diamond cubic Si (Fd-3m), Al on Si's site next to interstitial Fe, charge +1, spin 2, about Cs symmetry, nucleus: Si with 3 Si at 2.35 to 2.36 Å, 1 Al at 2.46 Å and 1 Fe at 2.80 Å, 2.8 Å from the atom with the most spin
functional: PBEsol on HSE06 geometries
net spin on the atom (in its Voronoi cell): 0.041 electrons

4H-SiC (P63mc), W on Si's site, 4H polytype, charge -1, spin 3/2, on the hexagonal site of Si, about C3v symmetry, nucleus: C with 3 Si at 1.84 to 1.85 Å and 1 W at 2.09 Å, 2.09 Å from the atom with the most spin
functional: r²SCAN on HSE06 geometries
net spin on the atom (in its Voronoi cell): 0.102 electrons